Calculated properties

When an atomically thin sheet of ordered ReTe1.5S0.5 is calculated with PBE+SOC, the density of states within about 0.2 eV of the Fermi energy is 0.242 states/eV per atom.
When ordered Ta0.6Nb0.4Ru in P4/mmm (-3% (110) biaxial strain) is calculated with PBEsol, the density of states within about 0.2 eV of the Fermi energy is 1.015 states/eV per atom and the average in-plane stress (σxx + σyy)/2 (tensile > 0) is -10.48 GPa.